DFT results

## monoclinic HfO2 in P21/c, no. 14, Se_O, charge +3, spin 1/2, on the O site with 3 Hf at a mean 2.08 Å, about C1 symmetry, nucleus: Hf with 6 O at 2.00 to 2.30 Å and 1 Se at 2.55 Å, 2.55 Å from the atom with the most spin
HSE results
remark: this charge is never the stable one; the isotropic part lacks core polarization
¹⁷⁷Hf HFC principal value A_ii (lowest in magnitude): -6.56 MHz
principal component of A(¹⁷⁷Hf) with the second-largest magnitude: -8.13 MHz
¹⁷⁷Hf A-tensor eigenvalue of largest magnitude: -9.35 MHz

## HfZrO4 in Pc, F on O's site next to Y on Hf's site, polar orthorhombic phase, Hf and Zr in alternate (001) planes, charge -1, spin 1/2, on the O site with 1 Hf and 2 Zr at a mean 2.11 Å, about C1 symmetry, nucleus: Hf with 7 O at 2.06 to 2.23 Å, 3.39 Å from the atom with the most spin
HSE results
remark: hardly checked against measurements for such a metal; this charge is never the stable one; the isotropic part lacks core polarization
¹⁷⁷Hf HFC principal value A_ii (lowest in magnitude): 26.1 MHz
principal component of A(¹⁷⁷Hf) with the second-largest magnitude: 28.2 MHz
¹⁷⁷Hf A-tensor eigenvalue of largest magnitude: 28.9 MHz